NiAgCu4 (P-3m1), (10-10) surface, 9.0 Å film | vdW-DF-C09 | D(E) averaged from about 0.2 eV below to about 0.2 eV above E_F: 0.542 states/eV per atom | spin polarisation of the electronic states near the Fermi level: -8.16 % | highest spin magnetic moment among all atomic sites: 0.108 μB
Al1 Ca1 Ga1 Zn2 (I-4m2), (100) facet, 10.1 Å film | DFT (LDA) (remark: doubtful) | D(E) averaged from about 0.2 eV below to about 0.2 eV above E_F: 0.396 states/eV per atom